DFT results

[r2SCAN meta-GGA] ilmenite-type sodium niobate (R-3): density = 4.25 g/cm3, energy relative to competing phases = -49 meV atom⁻¹, cohesive energy Ec = 5.95 eV per atom [measured: NaNbO3 (lueshite, Pbcm): density = 4.44 g/cm³]
[r2SCAN meta-GGA] Ca2RhAl3 (P63/mmc): density = 3.71 g/cm3, energy relative to competing phases = 1 meV atom⁻¹, cohesive energy Ec = 4.01 eV per atom, electronic density of states at the Fermi level N(EF) = 0.49 per eV per atom
[r²SCAN+rVV10] NaSn4Se5 (I4/m): density = 5.75 g/cm3, energy relative to competing phases = 18 meV atom⁻¹, cohesive energy Ec = 3.45 eV per atom, electronic density of states at the Fermi level N(EF) = 0.30 per eV per atom
[r²SCAN+rVV10] CsSc(SO4)2 (P-3m1): density = 3.08 g/cm3, energy relative to competing phases = 13 meV atom⁻¹, cohesive energy Ec = 5.08 eV per atom [measured: CsSc(SO4)2 (trigonal, anhydrous alum type, P321): density = 3.065 g/cm³ (293 K, pycnometry)]
[DFT (PBEsol)] SbSiTe3 (R-3): density = 5.66 g/cm3, energy relative to competing phases = -27 meV atom⁻¹
[DFT (PBEsol)] Sc5Rh (C2/m): density = 4.28 g/cm3, energy relative to competing phases = 55 meV atom⁻¹, electronic density of states at the Fermi level N(EF) = 1.34 per eV per atom
[r²SCAN+rVV10] Pd5Ge (C2/m): density = 11.36 g/cm3, energy relative to competing phases = -17 meV atom⁻¹, cohesive energy Ec = 4.70 eV per atom, electronic density of states at the Fermi level N(EF) = 0.48 per eV per atom
[r2SCAN meta-GGA] TbSF (P4/nmm): density = 7.12 g/cm3, energy relative to competing phases = -32 meV atom⁻¹ [measured: density = 7.04 g/cm³ (tetragonal PbFCl type, X-ray density)]
[r2SCAN meta-GGA] L10 MnRh (P4/mmm): density = 9.37 g/cm3, energy relative to competing phases = -92 meV atom⁻¹, cohesive energy Ec = 4.74 eV per atom, electronic density of states at the Fermi level N(EF) = 0.67 per eV per atom
[r2SCAN meta-GGA] Li4Zn3In (P-4m2): density = 4.56 g/cm3, energy relative to competing phases = 2 meV atom⁻¹, cohesive energy Ec = 1.91 eV per atom, electronic density of states at the Fermi level N(EF) = 0.27 per eV per atom
[r²SCAN+rVV10] Ti5Mo3 (Pmm2): density = 6.75 g/cm3, energy relative to competing phases = 59 meV atom⁻¹, cohesive energy Ec = 5.36 eV per atom, electronic density of states at the Fermi level N(EF) = 1.41 per eV per atom
[r²SCAN+rVV10] ZrZn2Ge2 (Cmcm): density = 7.44 g/cm3, energy relative to competing phases = 24 meV atom⁻¹, cohesive energy Ec = 3.86 eV per atom, electronic density of states at the Fermi level N(EF) = 0.28 per eV per atom
[r2SCAN meta-GGA] Ag2BeSnTe4 (I-4): density = 5.85 g/cm3, energy relative to competing phases = -4 meV atom⁻¹, cohesive energy Ec = 2.98 eV per atom
[r²SCAN+rVV10] Co2AsTe2 (P63/mmc): density = 7.85 g/cm3, energy relative to competing phases = 43 meV atom⁻¹, cohesive energy Ec = 3.78 eV per atom, electronic density of states at the Fermi level N(EF) = 0.47 per eV per atom
[r2SCAN meta-GGA] Zr2Ge (I4/mcm): density = 7.05 g/cm3, energy relative to competing phases = -25 meV atom⁻¹, cohesive energy Ec = 5.89 eV per atom, electronic density of states at the Fermi level N(EF) = 0.46 per eV per atom
[r2SCAN meta-GGA] half-Heusler MgNiSb: density = 6.19 g/cm3, energy relative to competing phases = -50 meV atom⁻¹, cohesive energy Ec = 3.41 eV per atom, electronic density of states at the Fermi level N(EF) = 0.48 per eV per atom